| crystal | symmetry | case | theory | remark | result | experimental value |
|---|---|---|---|---|---|---|
| CoNi₂RuSi₈ | Cm | +3% axial strain along [100] at fixed cross-section | PBEsol | - | density of states within about 0.4 eV of the Fermi level 0.287 states/eV per atom; energy relative to the unstrained cell 9.724 meV/atom; uniaxial stress, positive in tension 7.530 GPa | - |
| NbSi5C6 | P3m1 | on the lattice of GeSi5C6 | PBEsol | - | density of states within about 0.4 eV of the Fermi level 0.194 states/eV per atom | - |
| NiS | Fm-3m | - | LDA | - | density of states within about 0.4 eV of the Fermi level 0.763 states/eV per atom; largest spin moment on one atom 0.000 μB | NiS (B8, P63/mmc): ordered moment 1.5 μB (for Ni, 0 K) |
| VO₂ (vanadium dioxide) | I4/m | - | PBE | doubtful: the average over energy may be far from the value at the Fermi level itself, and can even change the other way | density of states within about 0.4 eV of the Fermi level 0.484 states/eV per atom; spin polarisation near the Fermi level 92.79 % | - |
| C₂SiTa₃ | P6₃/mmc | - | LDA | - | density of states within about 0.4 eV of the Fermi level 0.441 states/eV per atom | - |
| FePt2Ni | Cmmm | -1% biaxial strain in the (001) plane | PBEsol | - | density of states within about 0.4 eV of the Fermi level 1.170 states/eV per atom; largest spin moment on one atom 2.933 μB; energy relative to the unstrained cell 3.537 meV/atom; mean in-plane stress, positive in tension -4.263 GPa | - |
| Mn₂Ti | P6₃/mmc | - | PBEsol | - | density of states within about 0.4 eV of the Fermi level 1.348 states/eV per atom; spin polarisation near the Fermi level 1.10 %; largest spin moment on one atom 0.093 μB | - |
| CoNiRu | P3m1 | in the RuIrCo lattice | PBE | doubtful | density of states within about 0.4 eV of the Fermi level 1.501 states/eV per atom; largest spin moment on one atom 1.694 μB | - |
| PtSe₈SnV₂ | P3m1 | ε_biax = +2% in the (0001) plane | rev-vdW-DF2 | - | density of states within about 0.4 eV of the Fermi level 0.550 states/eV per atom; spin polarisation near the Fermi level 69.65 %; largest spin moment on one atom 1.392 μB; energy relative to the unstrained cell 6.475 meV/atom; mean in-plane stress, positive in tension 2.262 GPa | - |
| FeMnNiPt | Pmmm | +6.75% shear, axes [100] and [010] | PBE | - | density of states within about 0.4 eV of the Fermi level 0.893 states/eV per atom; largest spin moment on one atom 3.087 μB | - |
| cubic scandium dodecaboride | - | ε_biax = -1.5% in the (110) plane | LDA | - | density of states within about 0.4 eV of the Fermi level 0.078 states/eV per atom | - |
| CaGaPt | Pnma | +2% uniaxial deformation along [100] | PBEsol | - | density of states within about 0.4 eV of the Fermi level 0.541 states/eV per atom; energy relative to the unstrained cell 2.017 meV/atom; uniaxial stress, positive in tension 1.471 GPa | - |
| MoNbO₈Ti₂ | C2/m | - | r²SCAN+rVV10 | - | density of states within about 0.4 eV of the Fermi level 0.209 states/eV per atom; spin polarisation near the Fermi level 50.44 %; largest spin moment on one atom 2.126 μB | - |
| HfMoO₇Sr₃ | I4mm | - | WC | - | density of states within about 0.4 eV of the Fermi level 0.263 states/eV per atom | - |
| Co₃O₆Pd₂Pt | C2/m | - | PW91 | - | density of states within about 0.4 eV of the Fermi level 0.367 states/eV per atom | - |
| Hf₂Mo₃N₆W | P3m1 | P = 6 GPa | WC | - | density of states within about 0.4 eV of the Fermi level 0.393 states/eV per atom | - |